Calculated properties

1. NiFe2MnB2 (Fmm2), cobalt atom occupying a manganese lattice site, sublattice concentration 1/6: r²SCAN (remark: doubtful: it includes the strain energy of another functional's geometry) substitution energy 0.18 eV